Simulation summary

| compound | system | theory | remark | result |
|---|---|---|---|---|
| krypton–rhodium neutral-atom pair in isolation | lowest electronic state found, relative to the separated-atom limit | scalar-relativistic MP2 | not checked against measurements | V(r = 3 Å) -0.137 eV |
| the reaction Rh(CH2CHCH2)(CO)2* → Rh(CO)2* + CH2CHCH2* on Si-terminated MnP-type RhSi(011) (axes b < a < c) | - | r2SCAN+rVV10//rev-vdW-DF2 | the same calculation in rev-vdW-DF2 missed its lab check | transition-state energy relative to the adsorbed reactant 0.16 eV; E_a,app (from the gas-phase reactant) -2.99 eV |